{"compound": "[Ce(C5H7O2)(OH)(H2O)5]⁺ in aqueous solution", "system": "dodecahedral, doublet, ligand bound by 2 carbonyl O; ligand, in any protonation state: acetylacetonate", "method": "B3LYP-D4/C-PCM with 12 explicit outer waters", "mean bond length from Ce to the ligand's carbonyl O [Å]": 2.493, "mean bond length from Ce to hydroxide [Å]": 2.382, "mean bond length from Ce to water [Å]": 2.633, "number of hydrogen bonds donated to the outer waters": 8, "number of hydrogen bonds accepted from the outer waters": 6}